Computed values

| compound | symmetry | method | remark | net magnetization [μB per atom] |
|---|---|---|---|---|
| CuNiHfO$_4$ | Pc, #7 | r²SCAN+U | - | 0.0 |
| NiInGe | Cmce, #64 | r²SCAN | - | 0.0 |
| LaMn$_3$AlN$_4$ | I4$_1$/a, #88 | r²SCAN | - | 0.0 |
| InWO | P$\bar{1}$, #2 | r²SCAN+rVV10 | - | 0.0 |
| Cs$_9$(CN)$_2$I$_7$ | Immm, #71 | r²SCAN | - | 0.0 |
| Nb$_5$Fe$_3$ | R$\bar{3}$m, #166 | r²SCAN | - | 0.0 |
| Cu2Sn2O5 | P1 | r²SCAN+rVV10 | the magnetic order is undecided | 0.0 |
| Ti$_5$TaC$_5$ | C2/m, #12 | r²SCAN | - | 0.0 |
| Bi4As2S3 | Pnma | HSE06+D3 | - | 0.0 |
| Nb$_7$O$_8$ | Cmmm, #65 | r²SCANh | - | 0.0 |
| FrNdZnPo$_3$ | Cmcm, #63 | r²SCAN+rVV10 | 4f moments left out | 0.0 |
| BaCoPtO$_4$ | P1, #1 | r²SCAN+U | - | 0.0 |